Crystal & Space group & Functional & Result \\
\hline
AlAs₂BiIn₂ & Cm & PBEsol & formation energy -0.13 eV/atom \\
Al₂B₂GaN₅ & R3m & r2SCAN & lowest optical phonon at the zone centre (negative if imaginary) 118.1 cm⁻¹ \\